Q: What does DFT-PBE give for double perovskite Ba2YNbO6 (uniaxially strained by -0.75% along [111])?
A: The lowest q = 0 optical phonon frequency ν_opt (minus sign if imaginary) is -90.11 cm^-1, the average high-frequency dielectric constant is 4.801, the n_∞ (orientational average) is 2.191 and the double refraction (n_e − n_o) is -0.002.

Task: estimate the GFN1-xTB (tight binding) result for hexagonal-diamond Ge (P63/mmc) (+3% shear strain between [1-100] and [0001]).
Answer: elastic strain energy 1.838 meV/atom and τ 0.806 GPa